r2SCAN run on Mo substituting for Si at the coincidence interface of tetragonal MoSi2(110) with Ti(0001), most stable site, one antisite atom per 0.71 nm², matched at 4:9 surface cells, rotated by 0.1°, Ti strained by 2.8% and 2.5% (remark: an idealized interface, with no sites tried inside the Ti; a lower, rearranged form isn't counted) finished: shortest Mo-Si bond length at the antisite atom = 2.58 Å, nearest-neighbor Mo-Mo separation around the Mo antisite = 2.60 Å, shortest Mo-Ti bond length at the antisite atom = 2.62 Å, local magnetic moment (Hirshfeld) on the Mo antisite atom = 0.00 μB, atomic volume of the Mo antisite from Voronoi tessellation = 14.6 Å³
ωB97M-V with measured sublimation enthalpies run on reaction MoO2Cl2(g) + 2 NH3(g) → Mo(s) + N2(g) + 2 HCl(g) + 2 H2O(g) (remark: this method missed its lab check) finished: ΔH_298K for the reaction = -0.04 eV
r2SCAN run on a-In–Ga–Zn–O with cation ratio In:Ga:Zn = 2:2:1, O atom (bonded to 2 Ga and 1 Zn; 2.82 Å from the defect) at interstitial H (charge +1; as a hydroxyl; nearest metals Zn at 2.4 Å, Zn at 2.6 Å, In at 2.7 Å, In at 2.7 Å and In at 2.8 Å) (remark: such values missed their lab check; a learned potential made the glass) finished: oxygen-17 quadrupolar coupling C_Q = 5.75 MHz, asymmetry parameter η of the electric field gradient tensor = 0.44
HSE06 ΔSCF on r2SCAN geometries run on monoclinic O₂Zr, Pt(Zr) defect, charge -2, atom: O with 1 Pt at 2.05 Å and 3 Zr at 2.15 to 2.23 Å, 2.1 Å from the defect (remark: such values missed their lab check) finished: O 1s XPS chemical shift vs. the equivalent site in the defect-free crystal = 0.07 eV, O 1s core-level shift with respect to the site-averaged pristine bulk value = 0.32 eV
RPBE//rev-vdW-DF2 run on overlayer of NO species on the ZrSi₂(021) slab terminated by Si atoms (bulk axes c < a < b), 0.92 nm² cell (remark: not checked against measurements; the surface itself rearranges; at best metastable in rev-vdW-DF2; lies above a mixture of thinner and denser layers in rev-vdW-DF2) finished: coverage-averaged adsorption energy at 4.4/nm², per adsorbate, negative when stable = -1.63 eV, coverage-averaged adsorption energy at 6.6/nm², per adsorbate, negative when stable = -1.51 eV
rev-vdW-DF2 on r2SCAN+rVV10 geometries run on single Ti atom on freestanding graphene with a double vacancy (remark: the same calculation in r2SCAN+rVV10 missed its lab check) finished: −ΔE_ads at the most stable site, relative to the free atom = 7.05 eV, E_TS − E_free atom for penetration through the sheet = -5.75 eV, energy relative to an adatom on the pristine sheet at its deepest site = -5.29 eV, transition-state energy for passing through the sheet, relative to an adatom on the pristine sheet = -3.98 eV
r2SCAN-D4//ωB97X-D3(BJ) run on gaseous HfCp2F2, name: bis(cyclopentadienyl)difluorohafnium (remark: not checked against measurements; more diffuse functions might bind the anion more; the ion is at best metastable; a dipole-bound anion wouldn't show in this basis) finished: adiabatic electron affinity E_ea = -0.09 eV
PBEsol run on Si(001)-(2×1):H surface (termination intact outside the sites involved), band of the rock of SiH3 bonded to Ge (2 modes per cell) at the reacting site after the step SiH3Cl(g) → SiH3* + Cl* (at neighbouring atoms of two dimers in one row (bare Ge and bare Ge)), 2.4 nm² cell (remark: not checked against measurements; the product may have lower forms; rough, from few k-points) finished: in-plane IR intensity per cell (x + y) = 15 km/mol
r2SCAN+rVV10 run on SiI4 adsorbed on hydroxylated α-Al2O3(0001), with 15.3 bridging OH per nm², coverage 0.73 per nm², intact finished: total Bader charge summed over the adsorbate atoms, net of nuclear charge = 0.06 e, adsorption-induced vacuum level shift = -0.05 eV
LAK on r2SCAN geometries run on amorphous Ga-Zn-O with Ga:Zn = 1:1, Ga atom (with a share of the trapped electrons; neighbours O at 1.88, 1.92 and 2.00 Å; nearest metal Ga at 2.41 Å; 2.68 Å from the defect) at interstitial H (charge -1; as a hydroxyl; nearest metals Ga at 2.4 Å, Ga at 2.5 Å, Zn at 2.5 Å, Ga at 2.7 Å and Ga at 2.9 Å) (remark: such values missed their lab check; a learned potential made the glass; metals trap two of the electrons, and in HSE06 such forms are almost never as stable as charge +1; includes a lasting rearrangement of the glass) finished: ⁷¹Ga quadrupole coupling C_Q (eQV_zz/h) = -27.8 MHz, asymmetry parameter η of the electric field gradient tensor = 0.65
transition-state theory on r2SCAN-D4//PBE0-D3(BJ) run on gas-phase reaction SiHMe(OEt)2 → Si(OEt)2 + CH4 (remark: not checked against measurements) finished: log10 of the high-pressure-limit rate constant in s⁻¹ at 200 °C = -23.9, log10 of the high-pressure-limit rate constant in s⁻¹ at 300 °C = -17.4, log10 of the high-pressure-limit rate constant in s⁻¹ at 400 °C = -12.8
scalar-relativistic LDA run on isolated Ru⁰–W⁰ atom pair, lowest electronic state found, relative to the separate atoms (remark: not checked against measurements; lacks spin-orbit coupling, which matters here) finished: potential energy of interaction with the atoms 1.8 Å apart = -5.667 eV, potential energy of interaction with the atoms 2 Å apart = -6.914 eV
binary-encounter-Bethe (BEB) theory on Hartree-Fock orbitals with an ωB97M-V threshold run on gaseous SnMe3Et, name: ethyltrimethyltin (remark: not checked against measurements) finished: total EI cross section (10 eV) = 0.151 Å², total EI cross section (12 eV) = 0.900 Å², total EI cross section (15 eV) = 2.46 Å², total EI cross section (20 eV) = 6.94 Å², total EI cross section (30 eV) = 13.1 Å², total EI cross section (50 eV) = 17.8 Å²
PBEsol run on Σ19 (32-50) twin boundary in WC-type TaN (remark: not checked against measurements; a lower structure may exist) finished: separation work = 4.57 J/m2
ωB97M-V//ωB97X-D3(BJ) run on gaseous HfF4(SMe2), name: (dimethyl sulfide)tetrafluorohafnium (remark: not checked against measurements) finished: vertical ionization energy = 10.32 eV, adiabatic IE to a weakly bound cationic complex of fragments = 9.07 eV, adiabatic electron affinity (AEA) with the anion as a loose complex of fragments = 0.67 eV
ωB97X-D3(BJ) run on gaseous Mo(NtBu)2H⁺, singlet, cation of: bis(tert-butylimido)hydridomolybdenum finished: charge on the Mo atom from Hirshfeld population analysis (HPA) = 0.93 e, Hirshfeld charge on each tert-butylimido ligand = 0.07 e, Hirshfeld charge of the monatomic H ligand on the Mo center = -0.06 e